Calculated properties

scheelite-type calcium wolframate, (001) surface, 8.6 Å thick film; HSE06@PBE; ionization potential: 8.86 eV
PbSn3O4 in #38, sheet, N = 2 layers; PBE+D3(BJ) (remark: doubtful); ionization potential: 3.74 eV
TiPtSi2 in #31, (100) surface, 3.6 Å thick film; GGA-PBE; ionization potential: 3.86 eV
MgZn2S3, (010) film, roughly 12 Å in thickness, a {110} face of the cubic parent, outermost sulfur substituted with selenium; PBE+D3(BJ); ionization potential: 5.61 eV